Simulation summary

Within PET-MAD-S 1.6 (machine-learned potential), ordered NbMo<sub>0.5</sub>W<sub>0.5</sub>B (Pm, no. 6) is found to have an enthalpy of mixing ΔH<sub>mix</sub> from the Cmcm end members NbMoB and NbWB of -2.005 meV per atom.